Computed values

compound  symmetry  system  theory  remark  result  experiment
indium monoselenide (InSe)  C2/m, #12  (100)-plane biaxial strain: -1%  optPBE-vdW  -  calculated minimum direct band gap 1.072 eV  unstrained InSe (rhombohedral, R3m): smallest direct gap = 1.35 eV
Cs6BiSbTe6  R3m, #160  -  r2SCAN  -  calculated minimum direct band gap 1.281 eV  -
C6H4BrNO  P21/c  at 2 GPa  SCAN0  -  calculated minimum direct band gap 4.953 eV  -
PbAu2SiS4  I222, #23  -  TASK  -  calculated minimum direct band gap 2.688 eV  -
rhombohedral barium titanium oxide  R3m, #160  -  vdW-DF-C09  -  calculated minimum direct band gap 2.481 eV  BaTiO3 (P4mm): smallest direct gap = 3.05 eV (298 K, optical absorption)
cadmium mercury oxide (Cd3Hg5O8)  P1, #1  at 4 gigapascals  HSE06+D3(BJ)  -  calculated minimum direct band gap 1.557 eV  -
Hf2STe3  C2/m, #12  (100)-plane biaxial strain: +2%  r²SCAN+D3(BJ)  doubtful: the gap is so narrow that the bands may be crossed or inverted  calculated minimum direct band gap 0.277 eV  -
Li4Nb4SO7  Cm  +2.25% biaxial strain in the (001) plane  BEEF-vdW  -  calculated minimum direct band gap 1.415 eV  -
RbIF  I4/mmm  -  HSE06  -  calculated minimum direct band gap 2.785 eV; Voigt–Reuss–Hill shear modulus 5.05 GPa; polycrystalline Young's modulus (Hill) 13.84 GPa; elastic stiffness coefficient c11 27.70 GPa; elastic stiffness coefficient c12 5.37 GPa; elastic stiffness coefficient c13 12.54 GPa  -
Cu2SnSe2Te  Imm2, #44  -  PBEsol+U  doubtful: the gap is so narrow that the bands may be crossed or inverted  calculated minimum direct band gap 0.068 eV  -
zinc(II) selenide (ZnSe)  R3m, #160  (0001)-plane biaxial strain: +1%  HSE06  -  calculated minimum direct band gap 2.281 eV  unstrained ZnSe (zincblende, F-43m): band gap = 2.7 eV (298 K)
RuAg2O2F4  C2/m, #12  -  TPSSh  -  calculated minimum direct band gap 1.700 eV  -